CdZnTe2 (R3m) by DFT-LDA (remark: doubtful: it includes the strain energy of another functional's geometry) -> ΔE_f -0.4 eV atom⁻¹